First-principles data

When a defect pair of a Ca dopant on an Al site and a Sc dopant on an Al site in aluminum nitride (charge 0, spin 1/2, about C1 symmetry, nucleus: Al with 4 N at 1.86 to 1.90 Å, 1.9 Å from the atom with the most spin) is calculated with r2SCAN on HSE06 geometries, the quadrupole coupling eQVzz/h of ²⁷Al is 5.69 MHz and the net spin on the atom (in its Voronoi cell) is -0.006 electrons.

We ran DD-PBE0 on HSE06 geometries on interstitial Ir in α-aluminum oxide in R$\bar{3}$c (charge +2, spin 1/2, about Ci symmetry, nucleus: Al with 6 O at 1.82 to 2.08 Å, 2.87 Å from the atom with the most spin, mean of 2 alike) and found that its quadrupole coupling eQVzz/h of ²⁷Al is -2.43 MHz and its net spin on the atom (in its Voronoi cell) is -0.002 electrons.